First-principles data

crystal; case; functional; remark; result
W cluster with 6 atoms on Rh(111); lowest-energy isomer identified, without surface reaction; r²SCAN+rVV10; "this method missed its lab check; a larger cell may hold a lower, longer shape; rests on an intact structure that is metastable against reacting with the surface; the program warned about an electronic state; the slab's magnetism may be an artefact"; ΔE for detaching one adatom to infinite separation on the surface 0.77 eV
gaseous AlMeEt; name: ethyl(methyl)aluminium; binary-encounter-Bethe (BEB) theory on Hartree-Fock orbitals with an ωB97M-V threshold; not checked against measurements; "total ionisation cross section σ_ion for 8 eV electrons 0.333 Å²; total ionisation cross section σ_ion for 10 eV electrons 0.839 Å²; total ionisation cross section σ_ion for 12 eV electrons 1.47 Å²; total ionisation cross section σ_ion for 15 eV electrons 2.74 Å²; total ionisation cross section σ_ion for 20 eV electrons 5.66 Å²; total ionisation cross section σ_ion for 30 eV electrons 9.42 Å²"
clean platinum (111) surface; "tricarbonyl(trimethylenemethane)ruthenium adsorbed on a full inhibitor layer of (dimethylamino)trimethylsilane (bound by SiMe3(NMe2) → SiC5H14N* + ½ H2; 1.8 per nm²), less one molecule per cell,, 1.67 nm² slab cell, gas phase at 10 Pa"; transition-state theory on optB88-vdW//r²SCAN+rVV10; "not checked against measurements; with estimated vibrations"; common logarithm of the fraction of sites occupied by the intact molecule at equilibrium at 250 °C, disregarding reactions 0.0
Al-terminated L12 Al3Li(100) with a flat, clean surface; (1×1) surface cell; PBEsol + Boltzmann transport; the same calculation in r2SCAN missed its lab check on pure metals; "diffuse scattering fraction 1 - p (0 for specular scattering) 0.071; (ρ_film − ρ0)·t/2 for a thick film with two identical surfaces 1.05 μΩ cm nm; surface diffuseness 1 − p of the unrelaxed structure (0 = fully specular) 0.071; (ρ_film − ρ0)·t/2 for a thick film with two identical, totally diffuse surfaces 14.94 μΩ cm nm"
S solutes at the asymmetric Σ75 52.2° (3 -4 0)/(2 -11 10) interface in fcc Cu; minimum-energy arrangement found, solute density 8.34 atoms nm⁻²; RPBE; "not checked against measurements; the solute changed the boundary's structure; a lower structure may exist"; Ē_seg per solute atom from the most stable bulk Cu site, negative if bound -1.02 eV
a-InGaZnO (In:Ga:Zn = 2:1:1); "O atom (bonded to 2 In and 2 Zn; 2.61 Å from the defect) at an O vacancy holding two H (charge 0; as two H on metals; the missing O was bonded to 1 In, 1 Ga and 2 Zn; nearest metals In at 1.9 Å, Ga at 2.0 Å, Zn at 2.1 Å, Zn at 2.2 Å and Zn at 3.6 Å)"; HSE06 on r²SCAN geometries; "such values missed their lab check; a learned potential made the glass"; electric quadrupole coupling constant C_Q of the O-17 nucleus -2.61 MHz
Mo-substitutional Cu in freestanding ML 2H-MoSe2; -; HSE; "the spin is unsure; may be a broken-symmetry spin state; such sites, shapes and spins missed their lab check"; net spin magnetic moment (q = -2) 1 Bohr magnetons
the aqueous cleavage of the Si-C bond of Si(OH)3-CH2SiH3 (a cluster model of SiC or SiCO) by HF2⁻; 3 further explicit waters, etchant at 1 mol/L, associative path; DLPNO-CCSD(T)/CBS//B3LYP-D4 plus ωB97M-V/SMD solvation; this method missed its lab check; "effective activation Gibbs energy at 25 °C (maximum rise above the lowest preceding minimum, reactants included) 144.6 kJ/mol; log10 of the reaction rate per bond in 1/s from the Eyring equation at 25 °C with 1 M etchant -12.5"